{"formula": "monoclinic ZrO2", "sg": "P21/c", "case": "Nb on Zr's site next to interstitial F, charge -1, spin 1/2, about C1 symmetry, nucleus: Zr with 7 O at 2.06 to 2.24 Å, 3.42 Å from the atom with the most spin", "xc": "r²SCAN on HSE06 geometries", "remark": "hardly checked against measurements for such a metal; the isotropic part lacks core polarization; in a test radical the isotropic part was over 25% off the all-electron value", "b(⁹¹Zr) (axial hf coupling, A∥ = a + 2b) [MHz]": 0.51}
{"formula": "ZrHfO4", "sg": "Pc", "case": "hafnium-site rhodium (Rh(Hf)), polar orthorhombic phase, Hf and Zr in alternate (001) planes, charge +1, spin 1, about C1 symmetry, nucleus: Zr with 7 O at 2.06 to 2.28 Å, 3.64 Å from the atom with the most spin", "xc": "DD-PBE0 on HSE06 geometries", "remark": "hardly checked against measurements for such a metal; the isotropic part lacks core polarization", "b(⁹¹Zr) (axial hf coupling, A∥ = a + 2b) [MHz]": -1.03}